Computed values

Crystal & Symmetry & Case & Theory & Remark & Result \\
\hline
amorphous In-Ga-Zn-O (In:Ga:Zn = 1:1:2) & - & Ga atom (neighbours O at 1.85, 1.88, 1.95, 1.96 and 2.01 Å; nearest metal Zn at 2.80 Å), defect-free quenched configuration #1 & HSE06 ΔSCF on r2SCAN geometries & not checked against measurements; a learned potential made the glass & Ga 2p binding energy relative to the average for gallium in the defect-free film -0.20 eV \\
SiI$_3$OC(CH$_3$)(CHC(CH$_3$)(O))(a) fragmentation to acac(a) + SiI$_3$(a) on (011)-oriented PtSi with a terminating layer of Si (axes chosen so that b < a < c) & - & acac: acetylacetonate & harmonic transition-state theory on RPBE//rev-vdW-DF2 & only an estimate, as no saddle converged & log10 of the probability of reaction per surface impingement from the gas at 300 °C -6.5 \\
layered hexagonal (held flat) Al0.67Sc0.33N with Ca on 12.5% of the cation sites and compensating vacancies on 4.17% of the N sites & - & stress-free, one quasi-random Al26Sc16Ca6N46 cell & HSE06 on r2SCAN+rVV10 geometries & this method missed its lab check & calculated energy gap (counting any defect levels) 2.08 eV \\
Pt$_2$Si$_3$ & #194 & DFT-r2SCAN optimised crystal structure & r2SCAN+SOC & - & ballistic conductance per unit area across the (0001) plane 0.413 ×10¹⁵ S/m²; ballistic conductance per unit area across the (10$\bar{1}$0) plane 0.605 ×10¹⁵ S/m²; ballistic conductance per unit area across the (11$\bar{2}$0) plane 0.603 ×10¹⁵ S/m²; ballistic conductance per unit area across the (10$\bar{1}$1) plane 0.592 ×10¹⁵ S/m² \\
Ru$_2$Al$_3$ & #139 & migration of the oxygen interstitial, direction of maximum diffusivity, which lies in the (001) plane & PBEsol + harmonic transition-state theory on rescaled r2SCAN geometries and vibrations & not checked against measurements & log₁₀ D (D in m²/s) at 100 °C -11.3; log₁₀ D (D in m²/s) at 400 °C -9.1; log₁₀ D (D in m²/s) at 800 °C -8.1; activation energy for diffusion from the Arrhenius slope at 400 °C 0.36 eV; log10 of the diffusion pre-exponential factor D$_0$ (m²/s) at 400 °C -6.4 \\
aqueous-phase [MoO$_2$(C$_2$H$_3$O$_2$)(OH)(H$_2$O)$_2$] & - & distorted octahedral, singlet, ligand bound by 1 carboxyl O; ligand, in any protonation state: acetate & B3LYP-D4/C-PCM with no outer waters & - & length of the O–H bond to the most positive H atom 0.972 Å; zero-point vibrational energy 315.5 kJ/mol; number of atoms directly bonded to the molybdenum atom 6 \\
c-boron arsenide & - & tin substitutional on arsenic, charge state -1, free-carrier scattering neglected, defect concentration 1 × 10²⁰ cm⁻³ & PBEsol (partly with r2SCAN force constants) + T-matrix and Boltzmann transport & the same calculation in r2SCAN missed its lab check on dopants that give free carriers & lattice thermal conductivity κ$_L$ at room temperature for a boundary mean free path of 20 nm 19.5 W/m·K; lattice thermal conductivity κ$_L$ at room temperature for a boundary mean free path of 100 nm 55.9 W/m·K; lattice thermal conductivity κ$_L$ at room temperature for a boundary mean free path of 1000 nm 117 W/m·K \\
a-SiO$_2$ (1.4 free OH nm⁻²) & - & etch step (*O)3Si(OH) + HF(g) → (*O)2SiF(OH) + *OH (HF breaking the Si-O back bond), at the silicon atom originally bound to oxygen at 1.62, 1.64, 1.64 and 1.66 Å, with the 1.64 Å bond being cleaved, 1.45 nm² slab model & rev-vdW-DF2//r2SCAN+rVV10 & not checked against measurements; one patch of a glass that a learned potential made; one site of one small amorphous model; the surface is metastable, as it has a lower form & product energy minus the sum of the isolated reactant energies -0.04 eV; reaction energy at the most favourable site found (product relative to separated reactants) -1.98 eV \\
fragmentation of surface-bound SiI$_3$N(C(CH$_3$)(NCH(CH$_3$)$_2$))(CH(CH$_3$)$_2$) into the adsorbates N,N'-diisopropylacetamidinate and SiI$_3$ on the cobalt/silicon-terminated (100) face of CoSi & - & iPr-amd: N,N'-diisopropylacetamidinate & r2SCAN+rVV10//rev-vdW-DF2 & not checked against measurements; an adsorbate has partly split; a lower, chelated state may have been missed; the slab's lower magnetic state isn't used & reaction energy for separately adsorbed reactants and products -1.63 eV \\
gas-phase dissociative ionization e⁻ + pyridazine → C4H3N2 (SMILES [c]1ccnnc1) + H⁺ + 2 e⁻ & - & - & CCSD(T)//ωB97X-D3(BJ) & - & thermodynamic energy threshold E$_{thr}$ at 0 K 18.35 eV \\
gaseous SiCpCl2 & - & name: dichloro(cyclopentadienyl)silicon & ωB97M-V//ωB97X-D3(BJ) & - & cation relaxation energy (E$_{relaxed}$ − E$_{neutral}$ geometry) -1.96 eV; E(anion, optimized) − E(anion, neutral geometry) -1.06 eV \\
SiHOCH(CH$_2$N(CH$_3$)$_2$)(CH$_3$) adsorbed on the nickel-terminated (100) surface of δ-phase Ni$_2$Si (indexed with b < a < c) & - & - & rev-vdW-DF2 & - & minimum adsorbate–surface N–Ni distance 2.06 Å; minimum adsorbate–surface Si–Ni distance 2.24 Å; adsorbate C–C bond length 1.52 Å; d$_{max}$(C-N) within the adsorbate 1.50 Å; C-O bond length of the adsorbed species 1.43 Å; O-Si bond length of the adsorbed species 1.67 Å \\
copper (Cu) & #225 & pair of substitutional Al and Ru atoms on the Cu sublattice, 108-atom host supercell & RPBE on rescaled r2SCAN geometries & not checked against measurements; only an order of magnitude, with no vibrational entropy & log10 of the equilibrium association constant K = [XY]/([X][Y]) in dilute solution at 100 °C (pair and free-solute concentrations per host atom) 5.0; log10 of the equilibrium association constant K = [XY]/([X][Y]) in dilute solution at 400 °C (pair and free-solute concentrations per host atom) 3.3 \\
substitutional nitrogen impurity (N_O) in amorphous In-Ga-Zn-O of composition In:Ga:Zn = 4:2:3 & - & - & HSE06 hybrid DFT & a learned potential made the glass; not checked against measurements, and a related check on crystals missed; the sites that gave a value needn't be typical & width (standard deviation) of the distribution over sites of V_O filling energies (from half a molecule of N$_2$, charge going from +2 to -1, E$_F$ = E$_{CBM}$) 0.80 eV \\
amorphous In-Ga-Zn-O (In:Ga:Zn = 3:2:1) & - & In atom (neighbours O at 2.08, 2.12, 2.13 and 2.22 Å; nearest metal Ga at 2.95 Å; 5.17 Å from the defect) at an O vacancy (charge +1; the missing O was bonded to 1 In, 1 Ga and 1 Zn; nearest metals Zn at 2.1 Å, In at 2.4 Å, Ga at 2.4 Å, Ga at 2.6 Å and Zn at 3.2 Å) & LAK on r2SCAN geometries & not checked against measurements; a learned potential made the glass; the isotropic part lacks core polarization; this form is never the stable one in HSE06 & A$_{iso}$(¹¹⁵In) 1099 MHz; principal hyperfine parameter A$_{ii}$ of ¹¹⁵In (smallest in magnitude) 1038 MHz; ¹¹⁵In hyperfine coupling tensor principal component (intermediate in magnitude) 1039 MHz; strongest principal hyperfine coupling to the indium-115 nucleus 1220 MHz \\
amorphous oxide of Ga and Zn in the atomic ratio 1:5 & - & O atom (bonded to 1 Ga and 3 Zn; to 1 Ga and 2 Zn without the defect; 3.61 Å from the defect) at an O vacancy (charge +2; the missing O was bonded to 1 Ga and 3 Zn; nearest metals Zn at 2.3 Å, Zn at 2.4 Å, Ga at 2.7 Å, Zn at 2.7 Å and Zn at 3.2 Å) & LAK on r2SCAN geometries & such values missed their lab check; a learned potential made the glass; the sign means little, as η is near 1 & ¹⁷O quadrupolar coupling constant C_Q -3.09 MHz \\